N at the Σ13(510)[001] symmetric tilt GB in bcc Mo (1.32 solute atoms per nm²) was studied in RPBE (remark: the same calculation in r2SCAN missed its lab check), where its segregation energy from its most stable site in bulk Mo (negative if bound) (most stable site) equals -1.79 eV.